First-principles data

compound	space group	system	method	remark	net magnetic moment of the vacancy supercell relative to the pristine supercell [μ_B]
Sc4Ti15WN20	P4/m	neutral N vacancy	DFT-r2SCAN	-	0.00
Rb2CdO2	I4/mmm	neutral Cd vacancy	DFT-r2SCAN	-	0.00
BaTaO3	Pm-3m, cubic	neutral oxygen-site vacancy (V_O)	DFT-r2SCAN	-	0.00
FeAlN2	P3m1, trigonal	neutral aluminum-site vacancy (V_Al)	DFT-r2SCAN	-	1
Gd2V2O2Se3	C2/m, monoclinic	neutral vanadium-site vacancy (v_V)	DFT-r2SCAN	-	2.63
Y5AgCdBi	Fmmm	neutral Bi vacancy	DFT-r2SCAN	-	0.00
Sr4Bi2Se	Pbam	neutral Se vacancy	DFT-r2SCAN	-	0.00
Fe2NiPt2Cu	Fdd2, orthorhombic	neutral iron-site vacancy (V_Fe)	DFT-r2SCAN	-	-3.02
NaBeN	Cmce	neutral N vacancy	DFT-r2SCAN	unsure	0.00
SrLaO2(O2)	Cm, monoclinic	neutral strontium-site vacancy (V_Sr)	DFT-r2SCAN	-	0.00
Ag8HfNb7O24	R3, rhombohedral	neutral oxygen-site vacancy (V_O)	DFT-r2SCAN	-	0.00
Ge4TeSe3	R3m	neutral Ge vacancy	r2SCAN+rVV10	-	0.00
TaNi13Pd2Al4	P4/mmm, tetragonal	neutral aluminum-site vacancy (V_Al)	DFT-r2SCAN	-	1.68
In2AlSb3	I-4m2, tetragonal	neutral indium-site vacancy (V_In)	r2SCAN+rVV10	-	0.00
Y2CoOs3Si4	P42/nnm, tetragonal	neutral cobalt-site vacancy (V_Co)	DFT-r2SCAN	-	0.00
Mg5CdO6	C2/m, monoclinic	neutral oxygen-site vacancy (V_O)	DFT-r2SCAN	-	0.00
Bi3Ga5O12	Ia-3d, cubic	neutral gallium-site vacancy (V_Ga)	DFT-r2SCAN	-	1
Li2ThN2	P-3m1, trigonal	neutral nitrogen-site vacancy (V_N)	r2SCAN+D4	-	1
Cu8Ni4Fe3AlS16	I-42m, tetragonal	neutral copper-site vacancy (V_Cu)	DFT-r2SCAN	-	0.01
Ba3Pt4Au11	P-62m, hexagonal	neutral platinum-site vacancy (V_Pt)	DFT-r2SCAN	-	0.00
Ra9Hg2Se9	I4/mmm, tetragonal	neutral selenium-site vacancy (V_Se)	r2SCAN+rVV10	-	0.00
KBa12Sr3Ir8Ta8O48	F-43m	neutral O vacancy	DFT-PBEsol	-	0.00
BaIrAs2	Cmcm, orthorhombic	neutral barium-site vacancy (V_Ba)	DFT-r2SCAN	-	0.00
K3Sr16Sm5As2S22	Cm, monoclinic	neutral sulfur-site vacancy (V_S)	r2SCAN+rVV10	4f moments left out	0.00